Calculated properties

## unsupported (0001) nanosheet of 6 cation layers taken from the wurtzite polymorph of AlN (P6_3mc), 2×2 cell, with 1 × (F⁻ added on the positive face and H⁺ added on the negative face) per 33 Å² cell, faces named by its polarization as cut
LDA on r2SCAN+rVV10 geometries results
remark: not checked against measurements; the film left that phase as it relaxed, and what it became depends on the search; sensitive to the arrangement of H
electron potential energy in vacuum outside the positive polar surface minus that outside the negative one: 3.70 eV

## 4H-SiC (space group P63mc), B on Si's site next to Ga on Si's site, 4H polytype, charge 0, C1 symmetry
r2SCAN meta-GGA results
length of the shortest B–C bond at the defect center in a supercell of 96 lattice sites with single-k-point sampling: 1.635 Å
total spin magnetic moment: 0 μ_B

## amorphous In-Zn oxide (In:Zn = 5:1), In atom (with a share of the trapped electrons; neighbours O at 2.11, 2.11, 2.14 and 2.18 Å; nearest metal Zn at 2.91 Å; 4.38 Å from the defect) at interstitial H (charge -1; as a hydroxyl; nearest metals Zn at 2.5 Å, Zn at 2.7 Å, In at 2.8 Å, In at 2.8 Å and In at 2.9 Å)
HSE06 on r2SCAN geometries results
remark: such values missed their lab check, which had only other elements; a learned potential made the glass; it may ionize in a larger cell; metals trap two of the electrons, and in HSE06 such forms are almost never as stable as charge +1
¹¹⁵In quadrupole coupling C_Q (eQV_zz/h): 121 MHz
η (EFG): 0.27

## gas-phase ligand-exchange reaction WHF5 + SiH4 → WH2F4 + SiH3F
PW6B95-D3(BJ)//ωB97X-D3(BJ) results
remark: not checked against measurements
ΔH of reaction at 298 K: -34.1 kJ/mol

## amorphous InGaZnO4, Zn atom (bonded to 5 O; 3.54 Å from the defect) at an O vacancy with one H 2.7 Å away (charge -1; as H on metal; the missing O was bonded to 1 In and 3 Zn; the metals nearest to the vacant site are In at 1.4 Å, Zn at 2.2 Å, Zn at 2.4 Å, Zn at 3.0 Å and In at 3.2 Å)
LAK on r2SCAN geometries results
remark: such values missed their lab check; a learned potential made the glass; metals trap two of the electrons, and in HSE06 such forms are almost never as stable as charge +1; includes a lasting rearrangement of the glass; the sign means little, as η is near 1
C_Q(⁶⁷Zn): -8.1 MHz

## Fe in place of Ga at the 180° domain wall on (21-30) in wurtzite GaN, an IDB* with a kink every 2½ cells, whose step moves those kinks, charge 0, one defect per 87 Å² of wall
r2SCAN+rVV10 results
remark: not checked against measurements
binding energy between defect and domain wall, Eb > 0 for attraction: 0.082 eV
absolute energy difference between the two domains: 0.000 eV

## an O vacancy near the interface of Hf0.5Zr0.5O2/SiO2 on Si(001), 2.6 Å into the amorphous SiO2 from interface 4, the lower (001) face of Si against SiO2, at a site bonded to 2 Si
HSE06 hybrid DFT results
remark: one site in one model; one charge is only metastable; includes a wider rearrangement of the stack; not converged with the cell's size; this method missed its lab check
thermodynamic charge-state transition energy (+1/0) from the top of the silicon valence band: -1.07 eV
(+1/0) charge transition level below the CBM of Si: 2.19 eV
Fermi level above the amorphous Hf0.5Zr0.5O2 VBM at which charge states +1 and 0 have equal formation energy: 2.22 eV
CTL (+1/0) depth below the a-Hf0.5Zr0.5O2 CBM: 3.09 eV
Fermi level above the amorphous SiO2 VBM at which charge states +1 and 0 have equal formation energy: 2.74 eV
CTL (+1/0) depth below the a-SiO2 CBM: 4.73 eV

## O vacancy with one H inside, in amorphous InAlO (cation ratio In:Al = 2:1), charge -1, with H bonded to In at 1.78 Å, and 2.73 Å from the nearest O
r2SCAN meta-GGA results
remark: a learned potential made the glass; this method's wavenumbers just missed their lab check
highest H vibrational frequency in the harmonic approximation: 1539 cm^-1
QB(H): -0.44 e